DFT results

formula; case; theory; remark; initial-state O 1s binding-energy shift (relative to its element's mean in the defect-free film) [eV]; initial-state O 1s binding-energy shift (relative to the same atom without the defect) [eV]
a-In-Zn-O (cation ratio In:Zn = 2:1); "O atom (bonded to 4 In; 2.67 Å from the defect) at an O vacancy holding one H (charge -1; as H on metal; the missing O was bonded to 3 In and 1 Zn; nearest metals In at 1.9 Å, In at 2.1 Å, In at 2.6 Å, Zn at 2.7 Å and In at 2.9 Å)"; DFT (r2SCAN); "not checked against measurements; a learned potential made the glass; it may ionize in a larger cell; metals trap two of the electrons, and in HSE06 such forms are almost never as stable as charge +1; without the cell's charged background, about 0.2 eV higher per unit of positive charge; with the core hole its sign may differ"; 0.15; 0.31